Simulation summary

alpha-quartz SiO2, C(Si)–K(i), charge +1, C1 symmetry, local vibrational mode: the 4th highest of 4, in a phonon gap by DFT (r2SCAN) (remark: may depend on the cell's size and k-points) => KE(O)/KE(mode) for O at 1.36 Å from defect C (higher ratio of 2 such atoms) 0.27, KE(O)/KE(mode) for O at 1.43 Å from defect C (higher ratio of 2 such atoms) 0.22, mode kinetic energy fraction on O at 1.43 Å from the defect C atom (lower value of 2 such neighbors) 0.11, mode kinetic energy fraction on the defect C 0.10, normalised kinetic energy distribution (KED) weight of the Si atom contributing more to the mode out of 2 nearby 0.10, fraction of the mode's kinetic energy on a nearby Si atom (smaller contribution of 2 such atoms) 0.09